{"compound": "Nb4Ga3", "space_group": "No. 191", "system": "uniaxially strained by -0.5% along [1-100]", "method": "r2SCAN", "D(E) averaged from about 0.2 eV below to about 0.2 eV above E_F [states/eV per atom]": 0.757, "strain energy per atom [meV/atom]": 0.329, "axial stress under uniaxial loading (tensile positive) [GPa]": -1.002}
{"compound": "Ru3GaC", "space_group": "No. 221", "system": "lattice fixed to that of Co3GaC", "method": "AM05", "D(E) averaged from about 0.2 eV below to about 0.2 eV above E_F [states/eV per atom]": 0.735}
{"compound": "Ir7Ge", "space_group": "Fm-3m", "method": "r2SCAN", "D(E) averaged from about 0.2 eV below to about 0.2 eV above E_F [states/eV per atom]": 0.680}
{"compound": "1T-TaS2", "space_group": "No. 164", "method": "r2SCAN+D3(BJ)", "D(E) averaged from about 0.2 eV below to about 0.2 eV above E_F [states/eV per atom]": 0.504, "average Fermi velocity [10⁵ m/s]": 5.327}